| Formula | System | Functional | Remark | Binding energy (positive if bound) relative to 2 free F atoms (charge 0 before and after) [eV] | Binding energy (positive if bound) relative to 2 free F atoms (Fermi level at the VBM of Si) [eV] | Binding energy (positive if bound) relative to 2 free F atoms (Fermi level at mid-gap of Si) [eV] | Binding energy (positive if bound) relative to 2 free F atoms (Fermi level at the CBM of Si) [eV] |
|---|---|---|---|---|---|---|---|
| regular Si-Si bond with added 2 F near the interface of Si4O5N2 on Si(001) | z = 0.1 Å into amorphous Si4O5N2, with z = 0 at interface 2 | DFT (r2SCAN) | one site in one model; a lower state of another sort isn't counted; not checked against measurements | 8.96 | 8.96 | 8.96 | 8.96 |